Calculated properties

formula, system, method, remark, "solute binding energy at the most stable site relative to an interstitial site in bulk Cu, negative if bound [eV]"
interfacial O at coincident Cu(111)/W(110), "A = 1.11 nm² per solute, coincidence lattice of 10:8 surface meshes, azimuthal rotation 5.3°, W strained by -0.3% and -2.3%", r2SCAN, "not checked against measurements; an idealized interface, with no sites tried inside the W", -1.50